Cd2HgZnSe4 (space group P1, #1), copper substitutional on mercury, 1 in 4 by PBE => lattice constant a 4.253 Å, lattice constant b 7.423 Å, lattice constant c 7.412 Å, mean distance from the doped site to its 4 nearest neighbours 2.461 Å, change in volume per atom -2.362 %